Computed values

C4H4O2 in P21, +1% biaxial strain in the (001) plane; DD-RSH-CAM; calculated band gap 7.53 eV
Cs3NbO4 in Imm2, -1.5% biaxial strain in the (001) plane; PET-OMAD-S (machine-learned potential); mean atomic volume 25.0 A^3/atom
Ag3 Br6 Cl1 I2 in C2/m; revTPSS; calculated band gap 0.49 eV
NbMo7 in P4/mmm, at 20 GPa; LDA; DOS near EF (about ±0.2 eV) 0.527 states/eV per atom
Co1 Ni3 V2 in P4/mmm; PET-OMat-S (machine-learned potential); formation energy -0.11 eV/atom
ordered W0.5Mo0.5Ge0.5Si1.5 in P4mm, +1.5% biaxial strain in the (001) plane; LDA; DOS near EF (about ±0.2 eV) 0.111 states/eV per atom
Ag3 W5 in C2/m; PET-OMat-S (machine-learned potential); formation energy 0.64 eV/atom
ordered ZrS1.5Se0.5 in Pm; LDA; hole eff. mass (directional harmonic avg.) 0.682 m0